In<sub>2</sub>Ga<sub>2</sub>SeS<sub>3</sub> in Fmm2
functional: GGA-PBEsol
E<sub>form</sub>: -0.52 eV per atom

TiRhPtZn in I-4m2
functional: HSE
remark: doubtful: it includes the strain energy of another functional's geometry
E<sub>form</sub>: -0.99 eV per atom

Sc<sub>5</sub>S<sub>2</sub> in C2/c
functional: r2SCAN+D3(BJ)
remark: doubtful: it includes the strain energy of another functional's geometry
E<sub>form</sub>: -1.22 eV per atom

MgHg2SSe2 in Cmc21
functional: r²SCAN
E<sub>form</sub>: -0.67 eV per atom